According to r2SCAN, RhPd2Pt9 (P4/mmm) has an average QTAIM atomic volume of Rh of 13.3 Å3, an average QTAIM atomic volume of Pd of 13.5 Å3 and an average QTAIM atomic volume of Pt of 15.7 Å3. At the r2SCAN level, GaLa (Pm$\bar{3}$m) shows a small-sphere absorption in water over the 400–700 nm range of 16 μm²/μm³ and a small-sphere absorption in water over the 700–1350 nm range of 3.2 μm²/μm³. According to r2SCAN, EuNH$_{11}$B$_{2}$ (Pnma) has a μ_0M_s of 0.63 T. According to r2SCAN+U, Pu$_{2}$Na$_{2}$O$_{7}$ (P2$_{1}$/m) has a Pu–O nearest-neighbor distance of 1.82 Å and a Na–O nearest-neighbor distance of 2.35 Å. According to r2SCAN, InAgPtBa (R3m) has a number of 5s electrons per indium atom in filled states of 1.4, a centroid of the occupied In 5s PDOS (E$_{F}$ = 0) of -6.01 eV, a number of 5p electrons per indium atom in filled states of 2.5 and a centroid of the occupied In 5p PDOS (E$_{F}$ = 0) of -2.75 eV. According to r2SCAN, Pd$_{6}$La$_{2}$Sb$_{3}$ (P$\bar{6}$2m) has a free-carrier plasma energy without interband screening of 2.55 eV, a lowest plasmon energy of 12.24 eV, a plasmonic quality factor −ε$_{1}$/ε$_{2}$ at 633 nm of 0.05, a solar-weighted absorptance of an optically thick sample of 45 %, a daylight transmittance of a 10 nm film of 28 % and a width of the photon-energy range with hyperbolic dispersion of 0.00 eV. According to r2SCAN, La2Sc2CSb2 (I4/mmm) has an electronic density of states at the Fermi level N(E$_{F}$) of 0.63 per eV per atom. According to r2SCAN+rVV10, C2H4N6O4 (P-1) has an average C Bader charge of 0.92 e, an average H Bader charge of 0.50 e, an average O Bader charge of -0.47 e and an average N Bader charge of -0.33 e. According to r2SCAN, Sc$_{4}$AuSeS$_{2}$ (P2/m) has a color coordinate L* of 76, an a* (CIELAB colour) of 0.00, a color parameter b* of 9 and a C*$_{ab}$ of 9. At the r2SCAN + SOC level, Zn$_{2}$K$_{4}$Rb$_{2}$O$_{5}$ (C2/m) shows a hole-band spin splitting of 0.00 meV, a spin-splitting parameter α of the valence band of 0.00 eV Å, a spin-orbit-induced spin splitting in the conduction band of 0.00 meV and a spin-splitting parameter α of the conduction band of 0.00 eV Å. At the r2SCAN+rVV10 level, SnBiSb (P3m1) shows a number of 6p electrons per bismuth atom in filled states of 3.1, a centroid of the occupied Bi 6p PDOS (E$_{F}$ = 0) of -2.91 eV, a number of 5s electrons per antimony atom in filled states of 1.7, a centroid of the occupied Sb 5s PDOS (E$_{F}$ = 0) of -9.19 eV, a number of 5p electrons per antimony atom in filled states of 3.2 and a centroid of the occupied Sb 5p PDOS (E$_{F}$ = 0) of -3.03 eV. At the r2SCAN level, InAu$_{4}$P$_{10}$ (R3m) shows a real permittivity ε′ at 633 nm of 16 and an absorptive part ε$_{2}$ of the complex permittivity for 633 nm light of 6.6. According to r2SCAN, GaScMnS$_{4}$ (Pnma) has an average QTAIM atomic volume of Mn of 11.5 Å3, an average QTAIM atomic volume of Sc of 10.4 Å3, an average QTAIM atomic volume of Ga of 12.4 Å3 and an average QTAIM atomic volume of S of 27.5 Å3. According to r2SCAN, AgCu$_{2}$Pd$_{8}$ (C2/m) has a volume per atom of 14.6 A^3/atom. According to r2SCAN+rVV10, HoTe$_{2}$O$_{5}$Cl (P$\bar{1}$) has an average Ho Bader charge of 2.27 e, an average Te Bader charge of 2.40 e, an average Cl Bader charge of -0.70 e and an average O Bader charge of -1.27 e. According to r2SCAN+rVV10, C$_{19}$H$_{14}$FeNO$_{3}$Re (P$\bar{1}$) has an average QTAIM atomic volume of N of 15.8 Å3, an average QTAIM atomic volume of H of 6.5 Å3, an average QTAIM atomic volume of Re of 16.4 Å3, an average QTAIM atomic volume of Fe of 10.2 Å3, an average QTAIM atomic volume of C of 10.5 Å3 and an average QTAIM atomic volume of O of 19.2 Å3. According to r2SCAN, Au$_{2}$Sr$_{6}$O (P2$_{1}$/c) has an average Sr Bader charge of 1.15 e, an average Au Bader charge of -2.64 e and an average O Bader charge of -1.59 e. According to r2SCAN, Al$_{2}$Y$_{6}$CO (Fm$\bar{3}$m) has a free-carrier plasma energy without interband screening of 3.14 eV, a lowest plasmon energy of 0.67 eV, an interband absorption onset energy of 0.91 eV, an extent of the optically clear region above the plasmon energy of 0.24 eV, a solar-weighted absorptance of an optically thick sample of 51 % and a daylight transmittance of a 10 nm film of 22 %. At the r2SCAN level, CuSnAsS4 (Imma) shows an effective mass of electrons of 0.36 m0. At the r2SCAN+rVV10 level, Cs$_{4}$HTeI (I4mm) shows a m$_{e}$* (∥ ab) of 0.36 m0 and an effective mass of electrons along the crystallographic c axis of 0.70 m0. According to r2SCAN+rVV10, Fe$_{2}$FrS$_{3}$ (Cmcm) has an effective hole mass along the crystallographic c axis of 4.0 m0, a m$_{h}$* (∥ a) of 11 m0 and a hole effective mass along the b axis of 22 m0. According to r2SCAN, the 119Sn Mössbauer resonance in Sn$_{4}$CuIr$_{3}$La$_{2}$ (P$\bar{4}$m2) has a site-averaged isomer shift δ$_{IS}$ (CaSnO$_{3}$ or SnO$_{2}$ reference) of 1.57 mm/s. At the r2SCAN+rVV10 level, In$_{2}$SrAs (Amm2) shows a real permittivity ε′ at 633 nm of 1.8 and an absorptive part ε$_{2}$ of the complex permittivity for 633 nm light of 17. According to r2SCAN, CsCO3 (P21/c) has an average QTAIM atomic volume of Cs of 35.1 Å3, an average QTAIM atomic volume of C of 3.7 Å3 and an average QTAIM atomic volume of O of 16.6 Å3.